{"formula": "reaction Rh(acac)(cod)* + O* → Rh(cod)* + CH3C(O)2CHC(CH3)O* on Rh(100)", "case": "acac: acetylacetonate, cod: 1,5-cyclooctadiene", "xc": "harmonic transition-state theory on r2SCAN+rVV10//rev-vdW-DF2", "remark": "the same calculation in rev-vdW-DF2 missed its lab check on barriers; only an estimate, as no saddle converged", "log10 of the forward rate constant in s⁻¹ (200 °C, per site at unit coverages)": 1.8, "log10 of the forward rate constant in s⁻¹ (300 °C, per site at unit coverages)": 3.6, "log10 of the forward rate constant in s⁻¹ (400 °C, per site at unit coverages)": 4.9, "log10 of the backward rate constant in s⁻¹ (300 °C, per site at unit coverages)": 7.9}